First-principles data

| Compound | Symmetry | System | Theory | Remark | Result |
|---|---|---|---|---|---|
| Ba₂AuIn₇ | P4̄m2 | - | WC+SOC | doubtful | density of states within about 0.2 eV of the Fermi level 0.358 states/eV per atom |
| ThBi | R-3m | +2% uniaxial strain along [0001] | PBEsol | - | lowest optical phonon at the zone centre (negative if imaginary) 44.96 cm⁻¹ |
| Ge₄Si₇C | P3m1 | biaxially strained by -0.75% in the (0001) plane | r2SCAN | - | energy relative to the unstrained cell 1.490 meV/atom; mean in-plane stress, positive in tension -1.664 GPa |
| Mn₅Ga₂Ge | I4̄m2 | biaxially strained by -1% in the (001) plane | HSE06 | not the ground state | calculated band gap 0.00 eV |
| C₂N₂S | Cmce | at the lattice parameters of C₂N₂Se | r²SCAN+D3(BJ) | - | calculated band gap 4.18 eV |
| LaScAl₂O₆ | P3̄m1 | +1.5% strain along [112̄0], no Poisson relaxation | PBEsol | - | median energy of the optical transitions 8.603 eV; energy relative to the unstrained cell 1.626 meV/atom; uniaxial stress, positive in tension 3.296 GPa |
| Rb2AgF5 | P4/mmm | -1% uniaxial strain along [100] | r2SCAN | - | density of states within about 0.2 eV of the Fermi level 0.640 states/eV per atom; energy relative to the unstrained cell 0.410 meV/atom; uniaxial stress, positive in tension -0.332 GPa |
| VTaMoIr | F-43m | - | r2SCAN | - | elastic constant C44 107.4 GPa; Poisson's ratio (Hill average) 0.310; longitudinal speed of sound in a polycrystal 5.436 km/s; transverse speed of sound in a polycrystal 2.854 km/s; elastic Debye temperature 384.1 K |
| AlBNAs | P3m1 | - | r2SCAN | - | density of states within about 0.4 eV of the Fermi level 0.164 states/eV per atom |
| K₄CuCl₅ | R3m | - | HSE06 | - | calculated smallest direct gap 3.175 eV |
| MgCdZn₅O₇ | R3m | pressurized to 10 GPa | r2SCAN | - | volume 11.7 Å³/atom |
| PdPt3Se8 | R-3 | +2.4% biaxial strain in the (0001) plane | PET-OMat-S (machine-learned potential) | - | energy relative to the unstrained cell 4.401 meV/atom; mean in-plane stress, positive in tension 1.588 GPa |
| iron monoboride (FeB) | Cmcm | uniaxial strain ∥ [010]: +1.5% | PBEsol | - | orbital moment of the most magnetic element 0.027 μB; energy relative to the unstrained cell 1.889 meV/atom; uniaxial stress, positive in tension 4.971 GPa |
| Cs₂InH₅ | P4/mmm | - | BLYP | - | calculated band gap 1.76 eV |
| HfSn₂PtS₈ | P3m1 | - | vdW-DF-C09 | - | mean electron mass 0.55 m_e |
| YZr₇ | Immm | - | r2SCAN | - | energy of formation 0.02 eV/atom |